{"compound": "Zn3Te2I2", "space_group": "Fmm2", "method": "r²SCAN+rVV10", "total magnetic moment per atom [μ_B/atom]": 0.00}
{"compound": "Na3SbS4", "space_group": "R3c", "method": "DFT (r2SCAN)", "total magnetic moment per atom [μ_B/atom]": 0.00}
{"compound": "GdB2", "space_group": "P6/mmm", "method": "DFT (r2SCAN)", "total magnetic moment per atom [μ_B/atom]": 2.47}
{"compound": "monoclinic Fe3Cu2F10", "space_group": "C2/m, no. 12", "method": "r²SCAN+U", "total magnetic moment per atom [μ_B/atom]": 0.00}